Calculated properties

At the r²SCAN+rVV10 with HSE06 band edges level, a NbAs(101)/Zn2SnO4(010) [spinel (110)] Schottky contact (remark: this method failed a lab check: a barrier's change between two metals on one substrate) shows a barrier height ΦBn of 0.10 eV and a barrier height ΦBp of 2.72 eV.

According to r²SCAN+rVV10, the CuAu(101)/rock salt-structured NaF(001) interface has an interfacial distance of 2.55 Å.

According to r²SCAN+rVV10, P63/mmc Hf3Al3C5(0001) on P63/mmc PtSb(10-10) has an interface separation energy of 2.28 J/m^2, a shortest interatomic distance across the interface of 2.49 Å and a Φ(film) − Φ(substrate) of -0.95 eV.

At the r²SCAN+rVV10 with HSE06 band edges level, a LaTe(100)/HfS2(0001) Schottky contact (remark: this method failed a lab check: a barrier's change between two metals on one substrate) shows a barrier height ΦBn of 0.24 eV and a barrier height ΦBp of 1.61 eV.

According to HSE06+SOC, the junction between InAlSb (18.75% In) and AlSb (substrate: In0.125Ga0.875Sb(001)) has a conduction band offset Ec(second layer) − Ec(first layer) of 0.008 eV, a valence band offset Ev(first layer) − Ev(second layer) of 0.138 eV, a theoretical band gap of the first layer of 1.390 eV and a theoretical band gap of the second layer of 1.537 eV.

According to r²SCAN+rVV10 with HSE06 band edges, BaSiO3(001) deposited on Pb2O3(10-2) has a valence band offset Ev(film) − Ev(substrate) of -0.84 eV and a conduction band offset Ec(film) − Ec(substrate) of 3.63 eV.

At the r²SCAN with HSE06 band edges level, ZrGe2 on AlN(10-10) (remark: this method failed its lab check) shows a barrier height ΦBn of 2.27 eV and a barrier height ΦBp of 3.34 eV.

According to r²SCAN+rVV10 with HSE06 band edges, Bi2Te2S(0001) deposited on GaP(110) has a valence band offset Ev(film) − Ev(substrate) of 0.02 eV.

At the r²SCAN+rVV10 with HSE06 band edges level, hexagonal CdSe(10-10) deposited on hexagonal CdS(10-10) shows a valence band offset Ev(film) − Ev(substrate) of 0.62 eV and a conduction band offset Ec(film) − Ec(substrate) of -0.11 eV.

At the r²SCAN+rVV10 with HSE06 band edges level, a V2AlC(0001)/AlInN2(100) [wurtzite (11-20)] Schottky contact (remark: this method failed a lab check: a barrier's change between two metals on one substrate) shows a barrier height ΦBn of 0.02 eV and a barrier height ΦBp of 2.50 eV.

According to r²SCAN+rVV10, La(111) on BN(0001) (layered boron nitride structure) (remark: this method failed its lab check) has a work of interfacial separation per unit area of 0.31 J/m^2, an effective work of adhesion min(W_sep, 2γ_metal) of 0.31 J/m^2 and a Young–Dupré contact angle of 129 deg.

According to r²SCAN with HSE06 band edges, W5Si3 on CdTe(001) (remark: this method failed its lab check) has a barrier height ΦBn of 0.08 eV and a barrier height ΦBp of 1.16 eV.

According to r²SCAN with HSE06 band edges, a PdSn3 contact to InGaAs2(001) (remark: this method failed its lab check) has a barrier height ΦBn of 0.10 eV and a barrier height ΦBp of 0.42 eV.

At the r²SCAN+rVV10 level, a film of YMg(100) on CaMoO4(001) shows a shortest interatomic distance across the interface of 2.17 Å and an interfacial dipole of -0.94 eV.

At the r²SCAN level, amorphous Si0.9La0.1O1.19N0.51 in contact with GaN (remark: a learned potential made the glass) shows a ρ (insulator) of 2.870 g/cm3 and a relative permittivity of the insulating film at optical frequencies of 2.821.

According to HSE06+SOC, Hg0.125Zn0.375Cd0.5S0.4375Se0.5625/Hg0.1875Mg0.8125S0.75Te0.25 on InP(001) has a conduction band offset Ec(second layer) − Ec(first layer) of 0.563 eV, a valence band offset Ev(first layer) − Ev(second layer) of 0.001 eV, a theoretical band gap of the first layer of 1.623 eV and a theoretical band gap of the second layer of 2.188 eV.

At the r²SCAN level, amorphous ZrO2 with a crystalline Ni3Al overlayer (remark: a learned potential made the glass) shows a work function Φ of the detached electrode of 4.679 eV and a work of separation W_sep without relaxation of 2.009 J/m^2.

According to r²SCAN with HSE06 band edges, a Zr2Cu contact to AlN(10-10) (remark: this method failed its lab check) has a barrier height ΦBn of 2.45 eV and a barrier height ΦBp of 3.16 eV.

According to r²SCAN, a Nb4N5 contact to CdZnTe2(001) has an interfacial energy of 1.34 J/m^2.

According to r²SCAN, amorphous Al2O3 with a crystalline PdV overlayer, with 4.5 interfacial O atoms per nm² (remark: a learned potential made the glass; this method failed its lab check) has an effective gate work function φm,eff of 5.130 eV.

According to r²SCAN+rVV10, a film of Nb5Te4(110) on tetragonal BaTiO3(210) has a shortest interatomic distance across the interface of 1.85 Å and an interfacial dipole of 0.83 eV.

According to HSE06+SOC, the junction between SiGe (43.75% Ge) and GeSn (6.25% Sn) (substrate: Ge(001)) has a conduction band offset Ec(second layer) − Ec(first layer) of 0.354 eV, a valence band offset Ev(first layer) − Ev(second layer) of -0.448 eV, a theoretical band gap of the first layer of 0.640 eV and a theoretical band gap of the second layer of 0.546 eV.

At the r²SCAN level, a ScH2 contact to AlGaN2(10-10) shows an interfacial energy of 0.62 J/m^2.

According to HSE06+SOC, CdTe/Hg0.4375Cd0.3125Mg0.25Se0.125Te0.875 on CdTe(110) has a conduction band offset Ec(second layer) − Ec(first layer) of -0.472 eV, a valence band offset Ev(first layer) − Ev(second layer) of -0.031 eV, a theoretical band gap of the first layer of 1.266 eV and a theoretical band gap of the second layer of 0.764 eV.